With r²SCAN, we obtain for Ca2MnRh4Sb3 (P-4m2, no. 115) a max. atomic-sphere spin moment ms of 3.91 μ_B.
Calculations on SrGdAl3O7 (Cmm2) with r²SCAN yield a max. atomic-sphere spin moment ms of 6.87 μ_B, a mean spin splitting ⟨ΔEs⟩ of the filled bands (topmost 1 eV) of 0.009 eV, a mean spin-splitting energy over the first 1 eV of the unoccupied bands of 0.00 eV and a total energy of the lowest non-AM ordering minus that of the lowest AM ordering of 0.0 meV per magnetic atom.
Calculations on TiMnNiGa (F-43m, no. 216) with r²SCAN yield a max. atomic-sphere spin moment ms of 3.17 μ_B.
With r²SCAN, we obtain for W2MoMn3B4 (Amm2, no. 38) a max. atomic-sphere spin moment ms of 2.44 μ_B.
Calculations on Ba4ScRu3O12 (R-3m, no. 166) with r²SCAN yield a max. atomic-sphere spin moment ms of 1.28 μ_B.
With r²SCAN, we obtain for Ca2La3Ge3 (P6_3/mcm, no. 193) a max. atomic-sphere spin moment ms of 0.07 μ_B.
With r²SCAN, we obtain for Ba2Fe5Ge4 (P-1, no. 2) a max. atomic-sphere spin moment ms of 2.86 μ_B.
With r²SCAN, we obtain for V2FeB2 (P4/mbm) a max. atomic-sphere spin moment ms of 2.12 μ_B, a mean spin splitting ⟨ΔEs⟩ of the filled bands (topmost 1 eV) of 0.034 eV, a mean spin-splitting energy over the first 1 eV of the unoccupied bands of 0.051 eV, a maximum current spin polarization of 0.0 % and a total energy of the lowest non-AM ordering minus that of the lowest AM ordering of 12 meV per magnetic atom.
Calculations on Tl2MoCl2F4 (C2/m, no. 12) with r2SCAN+U yield a max. atomic-sphere spin moment ms of 1.06 μ_B.
Calculations on BaMnB2O5 (P2_1/c, no. 14) with r2SCAN+U yield a max. atomic-sphere spin moment ms of 4.13 μ_B, a mean spin splitting ⟨ΔEs⟩ of the filled bands (topmost 1 eV) of 0.008 eV, a mean spin-splitting energy over the first 1 eV of the unoccupied bands of 0.028 eV and a total energy of the lowest non-AM ordering minus that of the lowest AM ordering of 0.0 meV per magnetic atom.
Calculations on CrCo2Zn2 (I4/mmm, no. 139) with r²SCAN yield a max. atomic-sphere spin moment ms of 1.37 μ_B.
With r²SCAN, we obtain for AgAs2O6 (C2/m, no. 12) a max. atomic-sphere spin moment ms of 0.46 μ_B.
Calculations on Fe2RuIr6 (P-1) with r²SCAN yield a max. atomic-sphere spin moment ms of 3.07 μ_B.
With r2SCAN+rVV10, we obtain for ReBr2Cl2 (C2/m) a max. atomic-sphere spin moment ms of 1.05 μ_B.
Calculations on Sc5MgIn6 (Immm) with r²SCAN yield a max. atomic-sphere spin moment ms of 0.42 μ_B.
Calculations on HfCo2P2 (I4/mmm) with r²SCAN yield a max. atomic-sphere spin moment ms of 0.76 μ_B.